| Crystal | Case | Method | Remark | Result |
|---|---|---|---|---|
| amorphous 5:1:3 indium-gallium-zinc oxide | O atom (of a hydroxyl; neighbours Zn at 2.03 Å (which has 4 O), Zn at 2.08 Å (4 O), In at 2.28 Å (6 O); H at 0.996 Å; 1.0 Å from the defect) at interstitial H (charge +1; as a hydroxyl; nearest metals Zn at 2.3 Å, Zn at 2.6 Å, In at 2.6 Å, In at 2.6 Å and Ga at 2.8 Å) | r2SCAN with half a core hole | such values missed their lab check; a learned potential made the glass | E_onset(with defect) − E_onset(without defect) for the same atom's O K-edge absorption 2.50 eV; O K-edge XAS centroid shift vs. the same atom in the defect-free structure 1.64 eV |
| pristine Ru(0001) | tetrakis(dimethylamido)hafnium adsorbed on a full inhibitor layer of CF3COOH (bound by CF3COOH → C2O2F3* + ½ H2; 6.3 per nm²), 1.57 nm² cell, gas at 10 Pa | transition-state theory on r2SCAN+rVV10 | not checked against measurements; the adsorbed precursor is ionized, so this holds only at about one per cell; with estimated vibrations | log10 of the fractional coverage of physisorbed or chemisorbed intact molecules in equilibrium with the gas at 250 °C, not counting reactions -6.9 |